| Crystal | Space group | Method | Result |
|---|---|---|---|
| C28H24N4O14S6 | P-1 | r²SCAN+rVV10 | mean Bader charge on carbon atoms 0.08 e; mean Bader charge on hydrogen atoms 0.20 e; mean Bader charge on oxygen atoms -0.82 e; mean Bader charge on nitrogen atoms 0.35 e; mean Bader charge on sulfur atoms 0.54 e |
| GdPuMn2As2O2 | P4mm, tetragonal | r2SCAN | mean Bader charge on gadolinium atoms 2.05 e; mean Bader charge on plutonium atoms 1.97 e; mean Bader charge on manganese atoms 0.72 e; mean Bader charge on arsenic atoms -1.39 e; mean Bader charge on oxygen atoms -1.35 e |
| CsKCl2 | R-3m, rhombohedral | r²SCAN+rVV10 | mean Bader charge on cesium atoms 0.85 e; mean Bader charge on potassium atoms 0.86 e; mean Bader charge on chlorine atoms -0.85 e |
| SrNiZnGa | R3m, rhombohedral | r2SCAN | mean Bader charge on strontium atoms 1.33 e; mean Bader charge on nickel atoms -0.72 e; mean Bader charge on zinc atoms -0.31 e; mean Bader charge on gallium atoms -0.30 e |
| LaYMg14 | Amm2, orthorhombic | r2SCAN | mean Bader charge on lanthanum atoms -0.02 e; mean Bader charge on yttrium atoms 0.70 e; mean Bader charge on magnesium atoms -0.05 e |
| Ba2Mg5In3 | Ibam | r2SCAN | mean Bader charge on barium atoms 1.19 e; mean Bader charge on magnesium atoms 0.89 e; mean Bader charge on indium atoms -2.28 e |
| Fe4Rh2GaSi | P-4m2, tetragonal | r2SCAN | mean Bader charge on iron atoms 0.30 e; mean Bader charge on rhodium atoms -0.91 e; mean Bader charge on gallium atoms 0.30 e; mean Bader charge on silicon atoms 0.32 e |
| NaRu2P2 | I4/mmm, tetragonal | r2SCAN | mean Bader charge on sodium atoms 0.83 e; mean Bader charge on ruthenium atoms -0.11 e; mean Bader charge on phosphorus atoms -0.31 e |
| AgSb2Te3 | Immm, orthorhombic | r²SCAN+rVV10 | mean Bader charge on silver atoms 0.20 e; mean Bader charge on antimony atoms 0.43 e; mean Bader charge on tellurium atoms -0.35 e |
| CoNi12Al3 | P4/mmm, tetragonal | r2SCAN | mean Bader charge on cobalt atoms 0.25 e; mean Bader charge on nickel atoms -0.53 e; mean Bader charge on aluminum atoms 2.05 e |
| RuCuAl2 | P4/mmm, tetragonal | r2SCAN | mean Bader charge on ruthenium atoms -2.75 e; mean Bader charge on copper atoms -1.06 e; mean Bader charge on aluminum atoms 1.90 e |
| ScPd14Cu | P4/mmm | r2SCAN | mean Bader charge on scandium atoms 1.65 e; mean Bader charge on palladium atoms -0.14 e; mean Bader charge on copper atoms 0.31 e |
| LaIr2Sn2 | I4/mmm | r2SCAN | mean Bader charge on lanthanum atoms 1.66 e; mean Bader charge on iridium atoms -1.32 e; mean Bader charge on tin atoms 0.49 e |
| YSe2S | Cmcm, orthorhombic | r²SCAN+rVV10 | mean Bader charge on yttrium atoms 1.97 e; mean Bader charge on selenium atoms -0.30 e; mean Bader charge on sulfur atoms -1.36 e |
| La4PTe3 | I4/mmm, tetragonal | r²SCAN+rVV10 | mean Bader charge on lanthanum atoms 1.54 e; mean Bader charge on phosphorus atoms -1.88 e; mean Bader charge on tellurium atoms -1.43 e |
| WNi5Rh6 | C2/m, monoclinic | r2SCAN | mean Bader charge on tungsten atoms 1.09 e; mean Bader charge on nickel atoms 0.16 e; mean Bader charge on rhodium atoms -0.31 e |